Simulation summary

[r²SCAN] amorphous InGaZnO₄, O atom (bonded to 3 In and 1 Ga; 2.63 Å from the defect) at an O vacancy holding one H (charge -1; as H on metal; the missing O was bonded to 1 In, 1 Ga and 1 Zn; nearest metals In at 1.8 Å, Zn at 1.9 Å, Ga at 2.1 Å, In at 2.7 Å and In at 3.5 Å) (remark: not checked against measurements; a learned potential made the glass; it may ionize in a larger cell; metals trap two of the electrons, and in HSE06 such forms are almost never as stable as charge +1; without the cell's charged background, about 0.2 eV higher per unit of positive charge; with the core hole its sign may differ): initial-state O 1s binding-energy shift (relative to its element's mean in the defect-free film) = 0.08 eV, initial-state O 1s binding-energy shift (relative to the same atom without the defect) = 0.06 eV